First-principles data

| formula | space group | system | method | remark | result |
|---|---|---|---|---|---|
| gas-phase reaction ZnH(NiPr2) → ZnH(NHiPr) + propene | - | - | ωB97M(2)//PBE0-D3(BJ) | not checked against measurements | reaction enthalpy at 298 K 78.6 kJ/mol |
| crystalline InP (F-43m) containing 6.25 C_In impurities per hundred In sites (1.2×10²¹ cm⁻³) | - | periodic array of neutral dopants, at the undoped r2SCAN+rVV10 lattice, site symmetry 3m, no spin-orbit coupling | DFT-r2SCAN | not checked against measurements; another form is close in energy, and other methods may prefer it | shift of the valence band edge on doping (aligned at the host's cores) 0.025 eV; spectral weight kept by the valence band edge 71 %; share of the valence band edge on C 2.2 %; spin splitting of the valence band edge (minority minus majority) -0.073 eV; shift of the conduction band edge on doping (aligned at the host's cores) -0.399 eV; spectral weight kept by the conduction band edge 51 % |
| K interstitial in a-GeO2 | - | charge +1, mean over cells' lowest sites | DFT-r2SCAN | a learned potential made the glass | Bader charge of K 0.93 e; net spin moment 0 μB |
| Si(OEt)4 adsorbed on α-quartz SiO2(0001) with 9.7 geminal silanols per nm² | - | coverage 0.70 per nm², intact | HSE06-D3//r2SCAN+rVV10 | the same calculation in r2SCAN+rVV10 missed its lab check | adsorption energy (negative if bound) -0.85 eV |
| beta-trisilicon tetranitride | No. 176 | N vacancy complexed with a Si-on-N antisite defect, charge -1, spin 1/2, on the N site with 3 Si at a mean 1.74 Å and the N site with 3 Si at a mean 1.74 Å, about C1 symmetry, nucleus: Si with 3 N at 1.74 to 1.78 Å and 1 Si at 2.21 Å, 4.73 Å from the atom with the most spin | DFT-HSE06 | this charge is never the stable one; the isotropic part lacks core polarization | principal ²⁹Si hyperfine value (smallest in size) -175 MHz; principal ²⁹Si hyperfine value (middle in size) -176 MHz; principal ²⁹Si hyperfine value (largest in size) -217 MHz |
| the product complex of the gas-phase ligand exchange AlH(CH3)2 + BCl3 → AlH(CH3)Cl + BCl2CH3 | - | singlet | PW6B95-D3(BJ)//ωB97X-D3(BJ) | not checked against measurements | enthalpy at 298 K relative to the separated reactants -214.3 kJ/mol |
| gaseous In(allyl)⁻ | - | doublet, anion of: (allyl)indium | ωB97X-D3(BJ) | - | Hirshfeld charge on the In atom -0.39 e; Hirshfeld charge on the allyl ligand -0.61 e; Hirshfeld spin population on the In atom 0.88; Hirshfeld spin population on the allyl ligand 0.12 |
| gas-phase reaction PtMe2(cod) + SiH4 → PtHMe(cod) + SiH3Me | - | cod: 1,5-cyclooctadiene | ωB97M(2)//PBE0-D3(BJ) | not checked against measurements | reaction enthalpy at 298 K -29.4 kJ/mol |
| a (100) superlattice of rutile TiO2 and SnO2 | - | 2 and 2 cation planes in turn, stress-free, space group Pc, the ideal rutile cell's axes | DFT-PBEsol | not checked against measurements; the cell is polar, so this may be a frozen ferroelectric's response; undoped rutile TiO2 comes out much too soft | ionic polarization from formal charges 16.6 μC/cm² |
| the reaction Al(N(CH3)2)3* + TaF5* → Al(N(CH3)2)3F* + TaF4* on Al-terminated Al3Ta(110) | - | - | optB88-vdW//rev-vdW-DF2 | the same calculation in rev-vdW-DF2 missed its lab check; the barrier may be too low, as DFT didn't follow the whole path | activation barrier from the separately adsorbed reactants 0.74 eV |
| amorphous indium gallium zinc oxide with an atomic ratio of In:Ga:Zn = 4:2:3 | - | O atom (bonded to 3 In at 2.03 to 2.18 Å), defect-free, quenched sample 6 | LAK on r2SCAN geometries | such values missed their lab check; a learned potential made the glass | quadrupole coupling C_Q of ¹⁷O 4.67 MHz |
| neutral Ta atom interacting with a neutral Pt atom in vacuum | - | lowest electronic state found, spin-unrestricted | scalar-relativistic r2SCAN | - | net number of unpaired spins (1 Å apart) 3; net number of unpaired spins (1.1 Å apart) 3; net number of unpaired spins (1.2 Å apart) 3; net number of unpaired spins (1.3 Å apart) 3; net number of unpaired spins (1.4 Å apart) 3 |
| gaseous ReMe⁻ | - | sextet, anion of: methylrhenium | ωB97X-D3(BJ) | - | zero-point energy 0.899 eV; lowest harmonic wavenumber 423 cm-1; highest harmonic wavenumber 3045 cm-1 |
| gaseous La(iPrCp)3 | - | name: tris(isopropylcyclopentadienyl)lanthanum | ωB97M-V//ωB97X-D3(BJ) | - | C 2p share of the orbital emptied by vertical ionization 97 %; root-mean-square radius of the orbital emptied by vertical ionization 3.0 Å |
| face-centered cubic elemental rhodium | - | Al-vacancy complex, in the lowest form on its migration path | RPBE | a rival form or path lies close; the same calculation in PBEsol missed its lab check | relaxation volume -4.9 Å³ |
| shorted GaN thin-film capacitor (wurtzite structure, (0001) orientation) with WN(0001) electrodes terminated by nitrogen | - | 8 cation planes thick, NiAs-type WN strained to fit the film, abrupt single-domain model, planes counted from the interface that the polarization points away from | r2SCAN+rVV10 | not checked against measurements; an electrode reconstructed | density of states at the Fermi level in cation plane 7 0.0050 per eV per cation; density of states at the Fermi level in cation plane 8 0.0086 per eV per cation |